Simulation summary

r2SCAN gives the (001) surface of Pt2NiCo5 (P2/m, No. 10) a work function of 4.9 eV.
r2SCAN predicts that the (001) surface of Ni2NaGe2 (I-42m, No. 121) (spin-unpolarized) has a work function of 3.4 eV.
r2SCAN gives the (0001) surface of Ti5C4O2 (P-3m1) a work function of 6.0 eV.
r²SCAN+rVV10 predicts that the (101) surface of PaTh3C4 (C2/m, No. 12) has a work function of 2.4 eV.
r2SCAN predicts that the (100) surface of Cu2SrSi (Cmcm, No. 63) has a work function of 3.4 eV.
r2SCAN predicts that the (0001) surface of SrCu9Al4 (R-3m) has a work function of 2.3 eV.
r2SCAN predicts that the (0001) surface of YSi4 (P-3m1, No. 164) has a work function of 5.5 eV.
r2SCAN gives the (21-1) surface of V2Hf2Si3 (P21/c, No. 14) a work function of 4.4 eV.
r2SCAN gives the (11-20) surface of MoNbTiN3 (R3c, No. 161) a work function of 4.0 eV.
r2SCAN predicts that the (010) surface of IrOsSiP3 (Pm, No. 6) has a work function of 4.9 eV.
r2SCAN gives the (103) surface of ThCr2Si2-type Ir2SmSi2 a work function of 4.2 eV.
r2SCAN gives the (10-12) surface of Nd2Pr3Ge3 (P63/mcm, No. 193) a work function of 3.1 eV.
r2SCAN predicts that the (001) surface of niobium dioxide (NbO2) (I41/amd, No. 141) has a work function of 3.3 eV.
r2SCAN gives the (01-15) surface of Hf6C3N5 (P-3m1, No. 164) a work function of 2.7 eV.
r2SCAN gives the (212) surface of SnNi2Zr2 (P42/mnm, No. 136) (spin-unpolarized) a work function of 4.0 eV.
r²SCAN+D4 gives the (0001) surface of Bi2Au5Sb4 (P-3m1, No. 164) a work function of 4.5 eV.
r2SCAN gives the (103) surface of TaCeC2 (Pnma, No. 62) a work function of 3.0 eV.
r²SCAN+rVV10 predicts that the (113) surface of AcSi2 (P42/mmc, No. 131) has a work function of 3.4 eV.
r²SCAN+rVV10 predicts that the (10-10) surface of Cs2Ba (P63/mmc) has a work function of 2.1 eV.
r2SCAN predicts that the (112) surface of Ni6FeSi (P4/mmm, No. 123) has a work function of 5.0 eV.
PBEsol gives the (0001) surface of Sc5Ta6N12 (R-3m) a work function of 6.3 eV.
r2SCAN predicts that the (131) surface of Hf2NbC2 (C2/c) has a work function of 3.8 eV.
r2SCAN gives the (100) surface of TbP (Fm-3m) a work function of 4.0 eV.
r²SCAN+rVV10 gives the (201) surface of Au4Ag2Pt3 (C2/m, No. 12) a work function of 5.2 eV.